Computed values

With DFT (PBEsol), we obtain for the band of the O-H stretch of OH bonded to Si and Y (one mode per cell) at the reacting site before the step Y-O-H* + HfCl4 → Y-O-HfCl3* + HCl (earlier: YCp3 binds at O-H and loses Cp as CpH, then H2O replaces the grafted group's Cp with OH, releasing CpH (twice)) on α-cristobalite SiO2(101) with 4.9 single silanols per nm² (1.6 nm² cell) (remark: not checked against measurements; one OH had gained or lost an atom beforehand, which the equation doesn't show; rough, from few k-points) an I$_{IR}$ per cell (in-plane, x + y) of 100 km/mol.
With rev-vdW-DF2, we obtain for the band of the antisymmetric Al-O stretch of O bonded to three Al and Hf (mixed with the motion of the slab's own bonds; one mode per cell) at the reacting site after the step O-H* + HfCl4 → O-HfCl3* + HCl on amorphous Al2O3 with 7.2 OH per nm² (1.1 nm² cell) (remark: not checked against measurements; one small patch, and a learned potential made the glass; other bonds also changed, which the equation doesn't show; the product may have lower forms) an IR intensity per cell with the field normal to the surface of 13 km/mol.
With DFT (PBEsol), we obtain for the band of the skeletal bend at N bonded to two C and two Ru (mixed with the Ru-C stretch of CH2 bonded to N and Ru; one mode per cell) at the reacting site after the step NMe2* → MeN=CH2* + H* (earlier: NMe2 is adsorbed alone) on Ru(0001) (clean) (cell area 1.0 nm²) (remark: not checked against measurements; the product may have lower forms) an IR intensity per cell with the field normal to the surface of 0.1 km/mol.
With r²SCAN+rVV10, we obtain for the band of the wag of NH2 bonded to Al (one mode per cell) at the reacting site after the step N-H* + Hf(NMe2)4 → N-Hf(NMe2)3* + HNMe2 on AlN(10-10), with one NH2 on each top Al and one H on each top N (0.9 nm² cell) (remark: not checked against measurements; noisy force constants; the product may have lower forms; less sure, as it couples to atoms that were held) an IR intensity per cell with the field normal to the surface of 1.3 km/mol.